formula & space group & functional & alloy formation enthalpy from the Pmm2 parent compounds InAl$_{3}$As$_{4}$ and InAl$_{3}$P$_{4}$ [meV/atom] \\
\hline
Al$_{3}$InAs$_{2}$P$_{2}$ & Pmm2, orthorhombic & vdW-DF3-opt2 & 8.549 \\